crystal, case, theory, remark, result
a-InGaZnO4, "O atom (bonded to 2 In, 1 Ga and 1 Zn; 2.84 Å from the defect) at an O vacancy holding one H (charge -1; as H on metal; the missing O was bonded to 3 In and 1 Zn; nearest metals In at 2.1 Å, Zn at 2.3 Å, In at 2.5 Å, In at 2.8 Å and Ga at 3.0 Å)", LAK on r2SCAN geometries, "such values missed their lab check; a learned potential made the glass; it may ionize in a larger cell; metals trap two of the electrons, and in HSE06 such forms are almost never as stable as charge +1; includes a lasting rearrangement of the glass", ¹⁷O quadrupolar coupling constant C_Q 2.13 MHz
amorphous In-Ga-Zn-O (In:Ga:Zn = 3:1:2), "O atom (bonded to 1 In and 2 Ga; 2.56 Å from the defect) at an O vacancy holding two H (charge 0; as two H on metals; the missing O was bonded to 2 In and 1 Ga; nearest metals Ga at 1.8 Å, In at 2.1 Å, In at 2.4 Å, Ga at 3.4 Å and Zn at 3.5 Å)", LAK on r2SCAN geometries, such values missed their lab check; a learned potential made the glass, ¹⁷O quadrupolar coupling constant C_Q 5.06 MHz
amorphous indium-zinc oxide (1:3 In:Zn), "O atom (bonded to 4 Zn; 3.30 Å from the defect) at an O vacancy (charge 0; the missing O was bonded to 2 In and 1 Zn; nearest metals Zn at 1.6 Å, In at 1.9 Å, In at 2.3 Å, Zn at 2.7 Å and Zn at 3.1 Å)", HSE06 on r2SCAN geometries, such values missed their lab check; a learned potential made the glass; it may ionize in a larger cell, ¹⁷O quadrupolar coupling constant C_Q -2.77 MHz
amorphous In-Ga oxide (In:Ga = 1:1), "O atom (bonded to 2 In and 1 Ga; 3.21 Å from the defect) at an O vacancy (charge 0; the missing O was bonded to 1 In and 2 Ga; nearest metals Ga at 1.4 Å, Ga at 1.6 Å, In at 2.6 Å, In at 3.8 Å and In at 3.9 Å)", HSE06 on r2SCAN geometries, such values missed their lab check; a learned potential made the glass, ¹⁷O quadrupolar coupling constant C_Q 5.69 MHz
amorphous In-Ga-Zn-O (In:Ga:Zn = 1:3:2), "O atom (bonded to 1 In, 1 Ga and 1 Zn; 3.26 Å from the defect) at interstitial H (charge -1; as H on metal; nearest metals Zn at 1.7 Å, Zn at 2.1 Å, Ga at 2.5 Å, In at 3.2 Å and Zn at 3.4 Å)", LAK on r2SCAN geometries, such values missed their lab check; a learned potential made the glass; usually not the lowest form at this charge, ¹⁷O quadrupolar coupling constant C_Q 5.28 MHz
a-In2O3, "O atom (bonded to 4 In; 2.53 Å from the defect) at an O vacancy (charge 0; the missing O was bonded to 4 In; nearest metals In at 2.0 Å, In at 2.0 Å, In at 2.4 Å, In at 2.7 Å and In at 4.0 Å)", LAK on r2SCAN geometries, such values missed their lab check; a learned potential made the glass; it may ionize in a larger cell, ¹⁷O quadrupolar coupling constant C_Q 1.08 MHz
amorphous In-Ga-Zn-O (In:Ga:Zn = 5:1:3), "O atom (bonded to 4 In; to 3 In and 1 Zn without the defect; 2.63 Å from the defect) at interstitial H (charge -1; as H on metal; nearest metals Zn at 1.7 Å, In at 1.9 Å, In at 2.9 Å, Zn at 3.1 Å and In at 3.5 Å)", r2SCAN meta-GGA, such values missed their lab check; a learned potential made the glass; usually not the lowest form at this charge; includes a lasting rearrangement of the glass, ¹⁷O quadrupolar coupling constant C_Q 4.13 MHz; η (EFG) 0.33
amorphous In-Ga-Zn-O (In:Ga:Zn = 2:1:1), "O atom (bonded to 1 In, 1 Ga and 1 Zn; 2.93 Å from the defect) at interstitial H (charge -1; as H on metal; nearest metals In at 1.9 Å, In at 1.9 Å, In at 2.9 Å, Zn at 3.3 Å and Ga at 3.4 Å)", r2SCAN meta-GGA, such values missed their lab check; a learned potential made the glass; usually not the lowest form at this charge, ¹⁷O quadrupolar coupling constant C_Q 4.91 MHz; η (EFG) 0.31
amorphous In-Ga oxide (In:Ga = 1:5), "O atom (bonded to 3 Ga; 3.80 Å from the defect) at an O vacancy holding one H (charge -1; as H on metal; the missing O was bonded to 3 Ga; nearest metals Ga at 2.1 Å, Ga at 2.2 Å, Ga at 2.3 Å, Ga at 3.1 Å and Ga at 3.7 Å)", LAK on r2SCAN geometries, "such values missed their lab check; a learned potential made the glass; metals trap two of the electrons, and in HSE06 such forms are almost never as stable as charge +1; includes a lasting rearrangement of the glass", ¹⁷O quadrupolar coupling constant C_Q 5.09 MHz
amorphous Ga2O3, "O atom (bonded to 3 Ga at 1.86 to 1.95 Å) (the 2nd highest in coupling of 3 such), defect-free, quenched sample 1", r2SCAN meta-GGA, such values missed their lab check; a learned potential made the glass, ¹⁷O quadrupolar coupling constant C_Q 5.82 MHz; η (EFG) 0.73
amorphous In-Ga-Zn-O (In:Ga:Zn = 5:1:6), "O atom (bonded to 3 In; 2.72 Å from the defect) at an O vacancy holding one H (charge +1; as H on metal; the missing O was bonded to 2 In and 2 Zn; nearest metals Zn at 2.2 Å, In at 2.2 Å, Zn at 2.6 Å, Zn at 2.6 Å and In at 2.7 Å)", LAK on r2SCAN geometries, such values missed their lab check; a learned potential made the glass, ¹⁷O quadrupolar coupling constant C_Q 3.03 MHz
amorphous In-Ga-Zn oxide (In:Ga:Zn = 10:1:1), "O atom (bonded to 4 In at 2.17 to 2.33 Å), defect-free, quenched sample 1", HSE06 on r2SCAN geometries, such values missed their lab check; a learned potential made the glass, ¹⁷O quadrupolar coupling constant C_Q -2.95 MHz
amorphous In-Ga-Zn-O (In:Ga:Zn = 4:1:1), "O atom (bonded to 3 In and 1 Zn at 2.01 to 2.27 Å), defect-free quenched configuration #2", r2SCAN meta-GGA, such values missed their lab check; a learned potential made the glass, ¹⁷O quadrupolar coupling constant C_Q -1.29 MHz; η (EFG) 0.66
amorphous In-Ga-Zn-O (In:Ga:Zn = 4:2:3), "O atom (bonded to 2 In and 2 Zn; to 2 In and 1 Zn without the defect; 3.08 Å from the defect) at interstitial H (charge -1; as H on metal; nearest metals In at 2.0 Å, In at 2.0 Å, In at 2.3 Å, Zn at 3.0 Å and Zn at 3.0 Å)", LAK on r2SCAN geometries, such values missed their lab check; a learned potential made the glass; usually not the lowest form at this charge; includes a lasting rearrangement of the glass, ¹⁷O quadrupolar coupling constant C_Q 2.68 MHz
amorphous indium-zinc oxide (1:1 In:Zn), "O atom (bonded to 3 In and 1 Zn at 1.95 to 2.31 Å), defect-free quenched configuration #3", LAK on r2SCAN geometries, such values missed their lab check; a learned potential made the glass, ¹⁷O quadrupolar coupling constant C_Q 1.83 MHz
amorphous In-Ga-Zn-O (In:Ga:Zn = 2:1:2), "O atom (bonded to 1 In and 3 Zn; 3.00 Å from the defect) at interstitial H (charge -1; as H on metal; nearest metals In at 1.8 Å, Zn at 1.8 Å, In at 3.0 Å, Zn at 3.1 Å and Zn at 3.2 Å)", r2SCAN meta-GGA, such values missed their lab check; a learned potential made the glass; usually not the lowest form at this charge, ¹⁷O quadrupolar coupling constant C_Q -2.60 MHz; η (EFG) 0.73